First-principles data

At the r2SCAN+rVV10 level, the removal of one surface atom as AuCl(g) on clean Au(111) surface after uptake of 4.6 Cl atoms/nm² (0.87 nm² cell) (remark: not checked against measurements; an upper bound) shows a ΔE_removal at the most favorable site found, with any ligands drawn from the surface of 3.68 eV.
At the r2SCAN+rVV10 level, the removal of one surface atom as GeO(g) on initially bare Si0.5Ge0.5(100)-p(2×2) with buckled dimers after adsorption of 9.8 O per nm² (1.23 nm² cell) (remark: not checked against measurements; a rebuilt layer, which a real surface needn't reach; an upper bound; one random arrangement of the alloy) shows a ΔE_removal at the most favorable site found, with any ligands drawn from the surface of 6.23 eV.
At the RPBE//r2SCAN+rVV10 level, the removal of one surface atom as AlCl3(g) on AlN(10-10):OH,H (one OH per top Al, one H per top N) + 6.5 HCl nm⁻² (0.93 nm² cell) (remark: not checked against measurements; a rebuilt layer, which a real surface needn't reach; an upper bound; the starting surface has a lower form) shows a ΔE_removal at the most favorable site found, with any ligands drawn from the surface of 2.06 eV.
At the HSE06//r2SCAN+rVV10 level, the removal of one surface atom as GeI2(g) on I-covered Ge(100) at 6.3 I atoms/nm², starting from the clean p(2×2) buckled-dimer surface (1.28 nm² cell) (remark: not checked against measurements; an upper bound) shows a ΔE_removal at the most favorable site found, with any ligands drawn from the surface of 2.76 eV.
According to HSE06//r2SCAN+rVV10, the removal of one surface atom as SiF3(g) on Si(111) terminated with 1 ML F (one per top Si atom) and carrying an extra 3.5 F/nm² (1.15 nm² cell) (remark: not checked against measurements; a rebuilt layer, which a real surface needn't reach; an upper bound) has a ΔE_removal at the most favorable site found, with any ligands drawn from the surface of 2.93 eV.
At the rev-vdW-DF2//r2SCAN+rVV10 level, the removal of one surface atom as InCl(g) on Cl adsorbed on clean InP(110), coverage 2.7 nm⁻² (1.47 nm² cell) (remark: not checked against measurements; a rebuilt layer, which a real surface needn't reach; an upper bound) shows a ΔE_removal at the most favorable site found, with any ligands drawn from the surface of 2.06 eV.
According to r2SCAN+rVV10, the removal of one surface atom as TiF4(g) on fluorinated TiO2(anatase)(001), 4.7 nm⁻² terminal F, loaded with 6.2 nm⁻² HF (1.28 nm² cell) (remark: not checked against measurements; a rebuilt layer, which a real surface needn't reach; an upper bound) has a ΔE_removal at the most favorable site found, with any ligands drawn from the surface of 2.98 eV.
At the r2SCAN+rVV10 level, the removal of one surface atom as SiF3(g) on H-saturated 4H-SiC(000-1) (one H on each topmost C) after 6.1 HF/nm² of adsorption (0.98 nm² cell) (remark: not checked against measurements; a rebuilt layer, which a real surface needn't reach; an upper bound; on the hexagonally stacked one of this polytype's two terraces) shows a ΔE_removal at the most favorable site found, with any ligands drawn from the surface of 3.78 eV.
According to RPBE//r2SCAN+rVV10, the removal of one surface atom as WOF4(g) on W(110), with half a layer of O in threefold hollows (2×1), after adsorbing 3.5 F per nm² (1.13 nm² cell) (remark: not checked against measurements; an upper bound) has a ΔE_removal at the most favorable site found, with any ligands drawn from the surface of 3.89 eV.
According to r2SCAN+rVV10, the removal of one surface atom as Zr(g) on Br adsorbed on clean ZrN(100), coverage 14.3 nm⁻² (0.84 nm² cell) (remark: not checked against measurements; a rebuilt layer, which a real surface needn't reach; an upper bound; its electronic state is in doubt; may include the layer's own relaxation) has a ΔE_removal at the most favorable site found, with any ligands drawn from the surface of 14.44 eV.
At the RPBE//r2SCAN+rVV10 level, the removal of one surface atom as CCl(g) on diamond(111), with one H on each top C atom, after adsorbing 1.1 HCl per nm² (0.88 nm² cell) (remark: not checked against measurements; a rebuilt layer, which a real surface needn't reach; an upper bound) shows a ΔE_removal at the most favorable site found, with any ligands drawn from the surface of 8.78 eV.
According to RPBE//r2SCAN+rVV10, the removal of one surface atom as AlBr3(g) on hydroxylated α-Al2O3(0001) with 15.3 bridging OH/nm², after substitution of 10.2 OH/nm² by Br (1.37 nm² cell) (remark: not checked against measurements; a rebuilt layer, which a real surface needn't reach; an upper bound) has a ΔE_removal at the most favorable site found, with any ligands drawn from the surface of -0.08 eV.
At the RPBE//r2SCAN+rVV10 level, the removal of one surface atom as NbF3(g) on initially bare Nb(110), after adsorbing 9.8 F per nm² (0.92 nm² cell) (remark: not checked against measurements; an upper bound) shows a ΔE_removal at the most favorable site found, with any ligands drawn from the surface of 5.79 eV.
According to rev-vdW-DF2//r2SCAN+rVV10, the removal of one surface atom as SrCl2(g) on tetragonal SrTiO3(001) in a reconstructed, hydroxylated SrO-terminated form with OH shared between two Sr and lattice OH, after adsorption of 3.3 HCl nm⁻² (1.21 nm² cell) (remark: not checked against measurements; a rebuilt layer, which a real surface needn't reach; an upper bound) has a ΔE_removal at the most favorable site found, with any ligands drawn from the surface of 4.47 eV.